According to RPBE-D3//r2SCAN+rVV10, SOCl2 adsorbed on Si(100)-(2×1), with one Cl on each dimer atom (coverage 0.85 per nm², reacted: split into SCl2 (unbound) and O (on Si), 1 S-O bond opened) (remark: not checked against measurements; other products may be lower) has a reactive adsorption energy relative to the gas-phase molecule (negative = exothermic) of -2.01 eV.
According to rev-vdW-DF2, the ligand-elimination step Ru(OH)* + H* → Ru* + H₂O* on Ru(101̄5) (remark: this method puts whole depositions too far uphill) has a reaction energy relative to isolated adsorbed species, without coadsorbate interactions of 0.75 eV.
At the DFT-r2SCAN level, Tc on Ga's site in beta-Ga2O3 [C2/m] (on the Ga site with 4 O neighbours at a mean 1.84 Å, net spin 1 μB at charge +3 and 2 μB at charge +2, in a metastable form at charge +2) (remark: such values missed their lab check) shows a reorganisation energy λ for q = +3, starting at the q = +2 equilibrium geometry of 0.89 eV, a Huang–Rhys factor for lattice relaxation after the charge-state change +2 → +3, evaluated in charge state +3 of 20, an effective vibrational energy ħΩ of the charge +3 state along the +3/+2 configuration coordinate of 36 meV, a reorganisation energy λ for q = +2, starting at the q = +3 equilibrium geometry of 1.00 eV, a Huang–Rhys factor for lattice relaxation after the charge-state change +3 → +2, evaluated in charge state +2 of 22 and an effective vibrational energy ħΩ of the charge +2 state along the +3/+2 configuration coordinate of 38 meV.
According to DFT-HSE06, N on O's site in α-quartz SiO2 [P3221] (net spin 1 μB at charge 0 and 0 μB at charge -1) (remark: from an extrapolated curve; such barriers missed their lab check, and real ones can be far lower) has a classical barrier for hole capture at charge state -1 (configuration-coordinate diagram) of 1.38 eV.